We ran r²SCAN+rVV10 on the reaction O-SiH2(NHtBu)* + H2O2 → O-SiH(NHtBu)(OH)* + H2O (oxidant's insertion; following O-H* + SiH2(NHtBu)2 → O-SiH2(NHtBu)* + tBuNH2; the grafted Si is bonded to one O of the surface) on OH-terminated α-cristobalite SiO₂(101) with 4.9 OH nm⁻² as single silanols (simulation box cross-sectional area: 1.63 nm2) and found that its saddle-point distance R(Si···O) of the bond formed in the reaction is 1.98 angstrom, its H-O distance at the transition state (a bond that the reaction forms, shorter of two) is 1.58 Å, its H-O distance at the transition state (a bond that the reaction forms, longer of two) is 2.11 Å, its TS bond length of the scissile Si-H bond is 1.61 angstrom, its O-O distance at the transition state (a bond that the reaction breaks) is 1.81 Å and its TS bond length of the scissile O-H bond is 0.97 angstrom.

We ran r²SCAN+rVV10 on the etch step OH(g) → OH (on the site's own Si and its neighbour Si), with the surface's Si-Si parted (the first reaction of OH• near the Si-Si back bond of (*Si)(*SiH)2Si(OH)) on H-terminated Si(110) with one H per top-layer Si atom (periodic surface cell, 1.25 nm² in area) and found that its silicon-oxygen distance in the transition-state geometry, for the bond that forms is 1.92 angstrom and its lower bound on the imaginary-mode wavenumber of the transition state is 260 cm-1.